With r²SCAN+rVV10, we obtain for a-Ge<sub>19</sub>As<sub>17</sub>Se<sub>64</sub> (remark: a learned potential made the glass; this method failed its lab check; its conductivities tend to be low) a Allen-Feldman thermal conductivity (100 K) of 0.121 W/(m K), a Allen-Feldman thermal conductivity (150 K) of 0.130 W/(m K), a Allen-Feldman thermal conductivity (200 K) of 0.134 W/(m K), a Allen-Feldman thermal conductivity (250 K) of 0.136 W/(m K), a Allen-Feldman thermal conductivity (400 K) of 0.138 W/(m K) and a Allen-Feldman thermal conductivity (500 K) of 0.139 W/(m K).

Calculations on a-Zr<sub>0.95</sub>La<sub>0.05</sub>O<sub>1.436</sub>N<sub>0.359</sub> with r²SCAN+rVV10 (remark: a learned potential made the glass; this method failed its lab check; its conductivities tend to be low) yield a Allen-Feldman thermal conductivity (600 K) of 1.15 W/(m K).

Calculations on amorphous 38.8Ta<sub>2</sub>O<sub>5</sub>–45TiO<sub>2</sub>–16.3Al<sub>2</sub>O<sub>3</sub> (mol%) with r²SCAN+rVV10 (remark: a learned potential made the glass; this method failed its lab check; its conductivities tend to be low) yield a Allen-Feldman thermal conductivity (100 K) of 0.363 W/(m K), a Allen-Feldman thermal conductivity (150 K) of 0.511 W/(m K), a Allen-Feldman thermal conductivity (200 K) of 0.623 W/(m K), a Allen-Feldman thermal conductivity (250 K) of 0.707 W/(m K), a Allen-Feldman thermal conductivity (400 K) of 0.852 W/(m K) and a Allen-Feldman thermal conductivity (500 K) of 0.901 W/(m K).

Calculations on a-Sb<sub>23</sub>As<sub>17</sub>P<sub>9</sub>Se<sub>51</sub> with r²SCAN+rVV10 (remark: a learned potential made the glass; this method failed its lab check; its conductivities tend to be low) yield a Allen-Feldman thermal conductivity (100 K) of 0.145 W/(m K), a Allen-Feldman thermal conductivity (150 K) of 0.154 W/(m K), a Allen-Feldman thermal conductivity (200 K) of 0.157 W/(m K), a Allen-Feldman thermal conductivity (250 K) of 0.159 W/(m K), a Allen-Feldman thermal conductivity (400 K) of 0.161 W/(m K) and a Allen-Feldman thermal conductivity (500 K) of 0.161 W/(m K).

Calculations on amorphous Ge14S47Se23Te16 with r²SCAN+rVV10 (remark: a learned potential made the glass; this method failed its lab check; its conductivities tend to be low) yield a Allen-Feldman thermal conductivity (100 K) of 0.123 W/(m K), a Allen-Feldman thermal conductivity (150 K) of 0.130 W/(m K), a Allen-Feldman thermal conductivity (200 K) of 0.134 W/(m K), a Allen-Feldman thermal conductivity (250 K) of 0.135 W/(m K), a Allen-Feldman thermal conductivity (400 K) of 0.138 W/(m K) and a Allen-Feldman thermal conductivity (500 K) of 0.138 W/(m K).

With r²SCAN+rVV10, we obtain for a-Si<sub>29</sub>In<sub>14</sub>Te<sub>38</sub>Se<sub>19</sub> (remark: a learned potential made the glass; this method failed its lab check; its conductivities tend to be low) a Allen-Feldman thermal conductivity (600 K) of 0.133 W/(m K).

With r²SCAN+rVV10, we obtain for amorphous Sn54Hf26Si12W8 oxide (remark: a learned potential made the glass; this method failed its lab check; its conductivities tend to be low) a Allen-Feldman thermal conductivity (100 K) of 0.362 W/(m K), a Allen-Feldman thermal conductivity (150 K) of 0.483 W/(m K), a Allen-Feldman thermal conductivity (200 K) of 0.569 W/(m K), a Allen-Feldman thermal conductivity (250 K) of 0.630 W/(m K), a Allen-Feldman thermal conductivity (400 K) of 0.730 W/(m K) and a Allen-Feldman thermal conductivity (500 K) of 0.762 W/(m K).

With r²SCAN+rVV10, we obtain for amorphous 85.2Al<sub>2</sub>O<sub>3</sub>–14.8SiO<sub>2</sub> (mol%) (remark: a learned potential made the glass; this method failed its lab check; its conductivities tend to be low) a Allen-Feldman thermal conductivity (600 K) of 1.93 W/(m K).